Computed values

Ru/Si-terminated RuSi(110) (CsCl structure) with one Si atom at a depth of 2.1 Å replaced by Sn; rev-vdW-DF2 (remark: this method missed its lab check on pure metals); energy to substitute tin for silicon, with solid α-tin and solid silicon as reservoirs: 2.17 eV; segregation energy relative to the equivalent site 4.2 Å below the surface (negative if this site is favored): 0.00 eV
amorphous 2:1:3 indium-gallium-zinc oxide, Ga atom (neighbours O at 1.83, 1.85 and 1.85 Å; H at 1.68 Å; nearest metal In at 3.04 Å; 1.68 Å from the defect) at an O vacancy holding one H (charge +1; as H on metal; the missing O was bonded to 1 In, 1 Ga and 2 Zn; nearest metals Ga at 1.8 Å, Zn at 2.0 Å, Zn at 2.4 Å, In at 2.6 Å and Zn at 3.5 Å); r2SCAN (remark: such values missed their lab check; a learned potential made the glass); ⁷¹Ga quadrupole coupling constant (C_Q): -9.2 MHz; EFG asymmetry parameter η: 0.50
amorphous SiO2 surface with 4.1 OH groups per nm², band of the bend of SiH bonded to Cl and two O (2 modes per cell) at the reacting site after the step O-SiHCl2* + H2O → O-SiHCl(OH)* + HCl (earlier: SiHCl3 binds at O-H and loses Cl as HCl), supercell cross-section 1.5 nm²; PBEsol (remark: such values missed their lab check in r2SCAN+rVV10; one small patch, and a learned potential made the glass; the product may have lower forms); intensity-weighted harmonic frequency ΣI_iω_i/ΣI_i: 800 cm⁻¹
neutral C atom interacting with a neutral Ir atom in vacuum, lowest-energy state found, with respect to the isolated atoms; scalar-relativistic r2SCAN (remark: not checked against measurements; lacks spin-orbit coupling, which matters here); pair interaction energy at an interatomic distance of 1.4 Å: -4.589 eV